monoclinic ordered Zr0.5Ti0.5O2 [Pc, no. 7], ε = +1.5% along [100], all other strain components zero
functional: DFT (PBE)
remark: doubtful
reciprocal of the direction-averaged inverse hole effective mass: 2.699 m_0